We ran rev-vdW-DF2 on the reaction Al(CH3CH(CH2)CH3)3Cl* + TiCpCl2* → Al(CH3CH(CH2)CH3)2Cl* + Ti(CH3CH(CH2)CH3)CpCl2* on Al-terminated Al3Ti(110) (remark: this method puts whole depositions too far uphill) and found that its reaction energy relative to isolated adsorbed species, without coadsorbate interactions is 0.43 eV.

When a 5-layer stack of WS2 in AbA BcB CbC BaB AcA stacking (stacking notation starts at the bottom, capitals mark anions) is calculated with rev-vdW-DF2 with spin-orbit coupling (remark: not checked against measurements), the E$_v$(Γ) vs. top-surface vacuum level is -5.445 eV, the layer-projected weight of the valence band maximum (VBM) on layer 1 from the bottom is 2 %, the layer-projected weight of the valence band maximum (VBM) on layer 2 from the bottom is 11 %, the layer-projected weight of the valence band maximum (VBM) on layer 3 from the bottom is 30 %, the layer-projected weight of the valence band maximum (VBM) on layer 4 from the bottom is 42 % and the layer-projected weight of the valence band maximum (VBM) on layer 5 from the bottom is 16 %.

We ran LAK on r2SCAN geometries on an O atom (bonded to 1 In and 2 Ga; 3.53 Å from the defect) at interstitial H (charge -1; as a hydroxyl; nearest metals Ga at 2.4 Å, In at 2.5 Å, Ga at 2.6 Å, In at 2.6 Å and In at 2.7 Å) in amorphous In-Ga oxide (In:Ga = 2:1) (remark: such values missed their lab check; a learned potential made the glass; metals trap two of the electrons, and in HSE06 such forms are almost never as stable as charge +1) and found that its ¹⁷O quadrupolar coupling constant C_Q is -3.46 MHz.

We ran LC-ωPBE-D3(BJ)/SMD//B3LYP-D4 on the aqueous reaction HF + SiH(OH)(GeH3)2 → SiHF(OH)(GeH3) + GeH4 (undissociated molecules at 1 mol/L in pure water, no explicit solvent) (remark: checked against only a few measurements; the continuum hydrates HF too weakly) and found that its Δ$_r$G(25 °C) is -119.5 kJ mol⁻¹.

We ran DFT (r2SCAN) on an ordered alloy with S on 1 of 8 N sites in AlN (P63mc) (wurtzite structure, neutral Al8N7S cell of symmetry P3m1, in tension along [0001], other stresses relaxed) (remark: run without spin, though a magnetic state lies lower at the highest stress) and found that its strain energy at 12.5% tensile strain is 155.9 meV/atom, its strain energy at 13.1% tensile strain is 169.0 meV/atom and its strain energy at 15% tensile strain is 163.8 meV/atom.

When an O atom (bonded to 1 In, 1 Ga and 1 Zn at 1.78 to 2.15 Å) in InGaZnO$_4$ in a low-density amorphous state at 5.53 g/cm³ (defect-free, melt-quenched sample 4) is calculated with DFT (r2SCAN) (remark: such values missed their lab check; a learned potential made the glass), the ¹⁷O quadrupolar coupling constant C_Q is 5.35 MHz and the η$_Q$ is 0.86.

We ran transition-state theory on PBE0-D3(BJ) with Lindemann falloff on the gas-phase reaction SiHBr3 → SiBr2 + HBr (remark: the same calculation in ωB97M-V missed its lab check on main-group rates) and found that its log10(k/s⁻¹) at 300 °C and 100 Pa N$_2$ is -8.2.

We ran r2SCAN+rVV10 on an isolated Ru adatom on Cu(100) whose top layer contains Mg at a fraction of 1/4 (remark: the adatom is metastable, as it's lower once it enters or rearranges the surface; the added element's arrangement is assumed) and found that its energy change on exchange with a surface atom is -0.779 eV.

When the reaction Al(NH3)* + NH3(g) → Al(NH3)2* at a top Al atom (originally bonded to 2 O and 2 F) on amorphous Al$_2$O$_3$ with 7.2 F/nm² (surface area of 1.11 nm² per cell) is calculated with RPBE//r2SCAN+rVV10 (remark: not checked against measurements; a state may be metastable; one patch of a glass that a learned potential made; the surface is metastable, as it has a lower form), the reaction energy of ligand uptake is -0.81 eV.

We ran DFT (r2SCAN) on ZrO$_2$ (polar orthorhombic Pca2₁) doped with Ba on 3.12% of the cation sublattice and charge-balanced by vacancies on 1.56% of O sites (ε$_{biax}$ = +2%, (001) film, one Zr$_{31}$BaO$_{63}$ SQS, monodomain, axes: 1 long, 3 along P (P = 0 in fluorite)) (remark: not checked against measurements) and found that its piezoelectric strain coefficient d$_{33}$,f of a clamped thin film, normal to the film plane is -6.62 pm/V.

When Co(CH3NC(CH3)NCH2)(Me-amd) adsorbed on Co(0001) (Me-amd: N,N'-dimethylacetamidinate) is calculated with RPBE//rev-vdW-DF2 (remark: the same calculation in rev-vdW-DF2 missed its lab check), the formation energy relative to Co(s), CH$_4$(g), NH$_3$(g) and H$_2$(g) is 13.08 eV.

When the reaction BH3(g) + H* → BH2* + H2(g) (exchange with a surface group; the two bonds swap partners) at a surface Si atom on H-terminated Si$_{0.5}$Ge$_{0.5}$(001)-(2×1), pseudomorphically strained to Si (−2.0%) (A = 2.36 nm² per surface cell) is calculated with transition-state theory on ωB97M-V//r2SCAN+rVV10 (remark: not checked against measurements; one random arrangement of the alloy; other bonds change too), the log10 r (r in s⁻¹ per free site), from the gas phase at 1 Torr and 400 °C is 4.2, the log10 r (r in s⁻¹ per free site), from the gas phase at 1 Torr and 600 °C is 4.5, the log10 r (r in s⁻¹ per free site), from the gas phase at 1 Torr and 800 °C is 4.7 and the log10 r (r in s⁻¹ per free site), from the gas phase at 1 Torr and 1000 °C is 4.9.